Calculated properties

We ran HSE06 on CdCoNiIn [F-43m] (remark: not the ground state; doubtful: it includes the strain energy of another functional's geometry) and found that its heat of formation is -0.05 eV/atom.
When In2Te [C2/m] is calculated with PET-MAD-S 1.6 (machine-learned potential) (remark: doubtful), the heat of formation is -0.26 eV/atom. Measurements on In2Te (phase not stated) find a formation enthalpy of -19.1 kcal/mol (298 K).